Calculated properties

| formula | system | theory | remark | net Ru loading per cycle at T = 400 °C [atoms/nm²] |
|---|---|---|---|---|
| thermal ALD of Ru on Ru(0001) from Ru(hfac)2(CO)2, then O2, then CH3OH | doses: 10 Pa for 2 s then 100 Pa for 10 s then 100 Pa for 10 s, with 5 s purges, hfac: hexafluoroacetylacetonate | a mean-field microkinetic model on RPBE//rev-vdW-DF2 (worse than guessing on published processes) | this model missed its lab check; the model has no sink for the precursor's carbon, so any that stays limits growth; etching; that may be false, as this functional puts deposition too far uphill; etching may be this functional's error | -1.1 |